First-principles data

Crystal	Case	Method	Remark	Cl–Zr nearest-neighbour bond length for charge +2 [Å]
ferroelectric orthorhombic ZrO2	Cl_{i} center	HSE06 hybrid DFT	the guest may have taken a host atom's site; this charge state isn't settled	2.39